DFT results

r²SCAN+rVV10 run on α-silver vanadium trioxide finished: shear elastic modulus = 13 GPa, elastic modulus = 35 GPa